First-principles data

Within r2SCAN meta-GGA, CeVO4Cl in C2/m is found to have a nearest-neighbour V–O distance of 1.68 Å, a nearest-neighbour Ce–O distance of 2.23 Å and a nearest-neighbour Ce–Cl distance of 2.79 Å. Within r2SCAN meta-GGA, SnAuMgLi in F4̄3m, cubic is found to have a nearest-neighbour Li–Mg distance of 2.87 Å, a nearest-neighbour Li–Sn distance of 2.87 Å and a nearest-neighbour Mg–Au distance of 2.87 Å.